beryllium and silicon co-doped AlN, rocksalt phase, at 25% and 25% of the cation sites, respectively (stress-free, one quasi-random Al24Be12Si12N48 cell) was studied in r²SCAN (remark: not checked against measurements), where its a-axis length equals 3.971 Å. polar orthorhombic (Pca21) HfO2 with N on 1.56% of the anion sites and H on 1.56% of the anion sites (stress-free, Hf32O62NH cell) was studied in r²SCAN (remark: not checked against measurements), where its a-axis length equals 5.243 Å, its lattice constant b equals 5.029 Å and its unit-cell parameter c equals 5.065 Å. Sc,W-codoped polar orthorhombic ZrO2 (Pca2₁) with 6.25% Sc and 3.12% W on the cation sites (stress-free, one quasi-random Zr29Sc2WO64 cell) was studied in r2SCAN+rVV10 (remark: not checked against measurements), where its a-axis length equals 5.265 Å, its lattice constant b equals 5.048 Å and its unit-cell parameter c equals 5.076 Å. layered hexagonal (held flat) ZnO with Be on 25% of the cation sites (clamped to the wurtzite phase's (0001) plane at 0% biaxial strain, one quasi-random Zn36Be12O48 cell) was studied in LDA (remark: not checked against measurements), where its a-axis length equals 3.054 Å and its unit-cell parameter c equals 4.964 Å. Ca-doped wurtzite ZnS with Ca on 4.17% of cation sites (stress-free, one quasi-random Zn46Ca2S48 cell) was studied in LDA (remark: not checked against measurements), where its a-axis length equals 3.766 Å and its unit-cell parameter c equals 6.170 Å. Within LDA, layered hexagonal AlN alloyed with Zn and Zr (16.7% and 16.7% of the cation sublattice, respectively), flat layers imposed (clamped to the wurtzite phase's (0001) plane at -2% biaxial strain, one quasi-random Al32Zn8Zr8N48 cell) (remark: not checked against measurements) is found to have an a-axis length of 3.136 Å and a unit-cell parameter c of 4.723 Å. Ti/C co-substituted zinc-blende AlN with cation-site Ti and anion-site C fractions of 8.33% and 8.33% respectively (stress-free, one quasi-random Al44Ti4C4N44 cell) was studied in r2SCAN+rVV10 (remark: not checked against measurements), where its a-axis length equals 4.400 Å. Within r²SCAN, layered hexagonal (held flat) AlN with Zn on 8.33% of the cation sites and Zr on 8.33% of the cation sites (clamped to the wurtzite phase's (0001) plane at +1% biaxial strain, one quasi-random Al40Zn4Zr4N48 cell) (remark: not checked against measurements) is found to have an a-axis length of 3.200 Å and a unit-cell parameter c of 4.502 Å. AlN in the layered hexagonal phase constrained to stay flat, with P replacing 8.33% of the anions (stress-free, Al48P4N44 cell) was studied in GGA-PBEsol (remark: not checked against measurements), where its a-axis length equals 3.345 Å and its unit-cell parameter c equals 4.350 Å. SrHfO3 (perovskite, 8 f.u. cell, 6 Sn in place of Hf) (one quasi-random cell, stress-free, space group P-1, pseudocubic axes a ≤ b ≤ c) was studied in GGA-PBEsol (remark: not checked against measurements), where its unit-cell dimension a equals 4.043 Å, its lattice parameter b equals 4.051 Å, its c-axis length equals 4.058 Å, its volume per formula unit equals 66.47 Å^3, its average cation–anion–cation bond angle between linked octahedra equals 156.5 degrees and its maximum absolute deviation of the lattice angles α, β, γ from 90° equals 0.3 degrees. Ba/Zr co-doped SrTiO3 perovskite (6 Ba replacing Sr and 6 Zr replacing Ti per 8 f.u.) (one quasi-random cell, stress-free, space group Cm, pseudocubic axes a ≤ b ≤ c) was studied in LDA (remark: not checked against measurements), where its unit-cell dimension a equals 4.074 Å, its lattice parameter b equals 4.074 Å, its c-axis length equals 4.089 Å, its volume per formula unit equals 67.86 Å^3, its average cation–anion–cation bond angle between linked octahedra equals 167.4 degrees and its maximum absolute deviation of the lattice angles α, β, γ from 90° equals 0.1 degrees. perovskite BaZrO3 with 1 W for Zr and 1 Ba vacancy in 8 formula units (lowest arrangement found, stress-free, space group R3m, pseudocubic axes a ≤ b ≤ c) was studied in LDA (remark: not checked against measurements), where its unit-cell dimension a equals 4.118 Å, its lattice parameter b equals 4.118 Å, its c-axis length equals 4.118 Å, its volume per formula unit equals 69.81 Å^3, its average cation–anion–cation bond angle between linked octahedra equals 173.3 degrees and its maximum absolute deviation of the lattice angles α, β, γ from 90° equals 0.1 degrees. layered hexagonal (held flat) GaN with Mg on 16.7% of the cation sites and Ti on 16.7% of the cation sites (clamped to the wurtzite phase's (0001) plane at -2% biaxial strain, one quasi-random Ga32Mg8Ti8N48 cell) was studied in r2SCAN+rVV10 (remark: not checked against measurements), where its a-axis length equals 3.164 Å and its unit-cell parameter c equals 5.050 Å.